Simulation summary

* In2Sc4O9 (P-3c1, no. 165): r²SCAN volume 12.0 Å³ per atom
* tetragonal Cu2CdGeSe4(001) on top of tetragonal HfO2(001): r2SCAN+rVV10 work of separation 0.363 J/m², shortest distance across 2.09 Å, interface dipole 0.513 eV
* Pnma NiSi(111) on P63/mmc Al5C3N(0001): r2SCAN+rVV10 shortest distance across 2.01 Å, interface dipole 1.20 eV
* W/CdZnTe2(110) stack: r2SCAN with HSE06 band edges (remark: this method failed a lab check: a barrier's change between two contacts on one III–V crystal; this method failed a lab check: a barrier's change between two nitrides or other such compounds on Si or Ge) electron barrier 0.271 eV, hole barrier 1.21 eV
* kesterite Cu2ZnGeTe4(100) on top of rocksaline MgMoN2(10-12): r2SCAN+rVV10 work of separation 1.07 J/m², shortest distance across 1.87 Å, interface dipole -0.205 eV
* antifluorite K2S(110) with a fcc Al(111) overlayer, coincidence cell 3: r2SCAN+rVV10 with HSE06 band edges (remark: this method failed a lab check: a barrier's change between two metals on one substrate) electron barrier 0.592 eV, hole barrier 2.76 eV
* Ga0.3125In0.6875As/GaSb0.75As0.25 interface, strained to InAs (001): HSE06 + SOC electron barrier from the first layer into the second 0.580 eV, hole barrier from the first layer into the second -0.408 eV, calculated first layer's gap 0.205 eV, calculated second layer's gap 0.377 eV
* F-43m SiGe(110) on Fm-3m CeO2(110): r2SCAN+rVV10 with HSE06 band edges valence offset (film less substrate) 2.70 eV, conduction offset (film less substrate) 0.230 eV
* Ni2Nb2Si3 (Cmcm, no. 63): r²SCAN energy of formation -0.53 eV per atom
* GaNb3C (Cmcm, no. 63): r²SCAN net moment 0.00 μB per atom
* cubic SrS(100)/rock-salt LuN(100) interface: r2SCAN+rVV10 with HSE06 band edges valence offset (film less substrate) -1.57 eV, conduction offset (film less substrate) 0.786 eV
* rhombohedral Ba3As2O8(01-12)/tetragonal CuInS2(110) interface: r2SCAN+rVV10 with HSE06 band edges valence offset (film less substrate) -2.96 eV, conduction offset (film less substrate) 2.12 eV
* orthorhombic LaRh(010) on top of B2 HoRh(110): r2SCAN+rVV10 work of separation 1.86 J/m², shortest distance across 2.86 Å, contact potential -0.897 eV
* Au(001) on WO3(001) (monoclinic tungsten trioxide structure): r2SCAN+rVV10 (remark: this method failed a lab check: a work of adhesion's change between two substrates) work of separation 0.500 J/m², work of adhesion (at most twice the metal's surface energy) 0.501 J/m², contact angle 130 degrees
* hexagonal YGa2(0001) on top of hexagonal CdSe(0001)B, coincidence cell 3: r2SCAN+rVV10 (remark: this method failed a lab check: work of separation) work of separation 2.39 J/m²
* YSb/AlGaSb2(110) stack: r2SCAN with HSE06 band edges (remark: this method failed a lab check: a barrier's change between two contacts on one III–V crystal; this method failed a lab check: a barrier's change between two nitrides or other such compounds on Si or Ge) electron barrier 0.611 eV, hole barrier 0.237 eV